Computed values

At the r2SCAN level, Mo2Sn30Ge15Si15Bi2 (space group P1) shows a bulk modulus of 55 GPa.